formula; symmetry; system; functional; remark; result; experimental value
Al11O15N; P1; C on O's site, site 1a at 0.78 0.74 0.99; DFT-HSE06; -; "donor level (+1/0) above Ev 2.21 eV; donor level (+1/0) below Ec 3.75 eV; acceptor level (0/−1) above Ev 2.64 eV; acceptor level (0/−1) below Ec 3.32 eV; double acceptor level (−1/−2) above Ev 3.59 eV; double acceptor level (−1/−2) below Ec 2.36 eV"; -
3R-copper aluminum dioxide; -; F_O center; DFT-HSE06; -; "donor level (+1/0) above Ev 2.79 eV; donor level (+1/0) below Ec 0.70 eV; acceptor level (0/−1) above Ev 3.35 eV; acceptor level (0/−1) below Ec 0.13 eV"; -
β-Ga2O3; C2/m; Fe on Ga's site next to interstitial H; PBE0; -; "double donor level (+2/+1) above Ev 0.69 eV; donor level (+1/0) above Ev 3.49 eV"; -
zinc-blende SiGe; -; As_Si–P_Si pair, an ordered alloy; DFT-HSE06; "As_Si–P_Si(+1) can rearrange into a lower defect; As_Si–P_Si can rearrange into a lower defect"; "double donor level (+2/+1) above Ev 0.90 eV; double donor level (+2/+1) below Ec 0.19 eV"; -
tetragonal Ge1 O5 Sr3; P4/ncc; v_Ge center; r2SCAN with HSE06 band edges; -; "double donor level (+2/+1) above Ev 0.60 eV; double donor level (+2/+1) below Ec 4.03 eV; donor level (+1/0) above Ev 0.85 eV; donor level (+1/0) below Ec 3.77 eV; acceptor level (0/−1) above Ev 1.90 eV; acceptor level (0/−1) below Ec 2.72 eV"; -
SrCuAs; P63/mmc; interstitial As; r2SCAN with HSE06 band edges; further charges may be stable; "acceptor level (0/−1) above Ev 0.01 eV; acceptor level (0/−1) below Ec 0.53 eV"; -
rhombohedral Mg1 O2 Zn1; R-3m; Li_Zn center; r2SCAN with HSE06 band edges; further charges may be stable; "acceptor level (0/−1) above Ev 0.78 eV; acceptor level (0/−1) below Ec 3.69 eV"; -
orthorhombic B2 C2 Mg1; Cmce; P_C center, site 8f at 0 0.08 0.77; r2SCAN with HSE06 band edges; -; "donor level (+1/0) above Ev 1.77 eV; donor level (+1/0) below Ec 0.12 eV"; -
monoclinic Hf3 O8 Sr2; C2/m; Li_Sr center; r2SCAN with HSE06 band edges; -; "acceptor level (0/−1) above Ev 1.27 eV; acceptor level (0/−1) below Ec 4.68 eV"; -
cotunnite hafnium(IV) oxide; Pnma; O_i center; r2SCAN with HSE06 band edges; -; "double donor level (+2/+1) above Ev 0.38 eV; double donor level (+2/+1) below Ec 4.60 eV; donor level (+1/0) above Ev 0.86 eV; donor level (+1/0) below Ec 4.11 eV; transition level (0/−2) above Ev 3.34 eV; transition level (0/−2) below Ec 1.64 eV"; -
orthorhombic Ag1 Ba2 Si3; Fddd; Al_Si center, site 32h at 0.11 0.3 0.88; r2SCAN with HSE06 band edges; -; "acceptor level (0/−1) above Ev 0.01 eV; acceptor level (0/−1) below Ec 0.16 eV"; -
tetradymite-type Sb2Te2Se; -; Sn_Sb center; r2SCAN+rVV10 with HSE06 band edges; -; "acceptor level (0/−1) above Ev 0.00 eV; acceptor level (0/−1) below Ec 0.34 eV"; -
bixbyite In2O3; Ia-3; Ga on In's site next to Ti on In's site; DFT-HSE06; -; "double donor level (+2/+1) above Ev 0.37 eV; double donor level (+2/+1) below Ec 2.23 eV"; -
monoclinic Ac1 Bi3 S6; P21/m; S_i center; r2SCAN+rVV10 with HSE06 band edges; further charges may be stable; "transition level (0/−2) above Ev 1.55 eV; transition level (0/−2) below Ec 0.48 eV"; -
SrAgAsO4; Cmcm; interstitial H; DFT-HSE06; further charges may be stable; "transition level (+1/−1) above Ev 3.04 eV; transition level (+1/−1) below Ec 0.08 eV"; -
orthorhombic Al1 O4 Si1 Tl1; Pnma; Pb_Tl center; r2SCAN with HSE06 band edges; further charges may be stable; "donor level (+1/0) above Ev 3.66 eV; donor level (+1/0) below Ec 1.17 eV"; -
cubic As1 Ga4 P3; P-43m; Si_Ga center; DFT-HSE06; -; "donor level (+1/0) above Ev 1.91 eV; donor level (+1/0) below Ec 0.03 eV"; -
3C-SiC; F-43m; Al on Si's site; r2SCAN with HSE06 band edges; -; "acceptor level (0/−1) above Ev 0.18 eV; acceptor level (0/−1) below Ec 2.05 eV"; "SiC (3C, F-43m): defect level above the valence band 260 meV (for Al, shallow acceptor); SiC (β, F-43m): defect level above the valence band 200 meV (for Al, acceptor)"
triclinic Hf3 O8 Zr1; P1; Zr_i center; DFT-HSE06; further charges may be stable; "transition level (+4/+3) above Ev 3.58 eV; transition level (+4/+3) below Ec 2.20 eV; triple donor level (+3/+2) above Ev 3.67 eV; triple donor level (+3/+2) below Ec 2.11 eV; double donor level (+2/+1) above Ev 3.82 eV; double donor level (+2/+1) below Ec 1.96 eV"; -
monoclinic zirconium(IV) oxide; -; Si_Zr–Y_Zr pair; DFT-HSE06; -; "acceptor level (0/−1) above Ev 0.83 eV; acceptor level (0/−1) below Ec 4.38 eV"; -
orthorhombic Al4 O7 Sn1; Pmn21; Sb_Sn center; DFT-HSE06; -; "donor level (+1/0) above Ev 3.15 eV; donor level (+1/0) below Ec 1.52 eV; acceptor level (0/−1) above Ev 3.68 eV; acceptor level (0/−1) below Ec 0.98 eV"; -
tetragonal MgSnN2 (magnesium tin nitride); I-42d; Li_Mg center; r2SCAN with HSE06 band edges; -; "acceptor level (0/−1) above Ev 0.82 eV; acceptor level (0/−1) below Ec 1.36 eV"; -
rhombohedral K1 S2 Tb1; R-3m; Tb_K center; r2SCAN+rVV10 with HSE06 band edges; "further charges may be stable; 4f levels left out"; "double donor level (+2/+1) above Ev 2.95 eV; double donor level (+2/+1) below Ec 0.25 eV; donor level (+1/0) above Ev 3.13 eV; donor level (+1/0) below Ec 0.06 eV"; -
powellite (calcium molybdenum oxide); -; Mn_Mo center; r2SCAN with HSE06 band edges; further charges may be stable; "donor level (+1/0) above Ev 1.61 eV; donor level (+1/0) below Ec 3.27 eV; acceptor level (0/−1) above Ev 2.57 eV; acceptor level (0/−1) below Ec 2.31 eV"; -